Computed values

crystal & system & theory & remark & molecular adsorption energy (negative if bound) [eV] \\
\hline
amorphous Al$_{2}$O$_{3}$ with 7.2×10¹⁴ OH/cm² & MoCl5 adsorbed on a full inhibitor layer of 1,3-diisopropylimidazol-2-ylidene (bound by IiPr → IiPr*; 0.9 per nm²), slab cell with a surface area of 1.11 nm² & rev-vdW-DF2//r2SCAN+rVV10 & not checked against measurements; one patch of a glass that a learned potential made; the slab has a lower form & -1.88 \\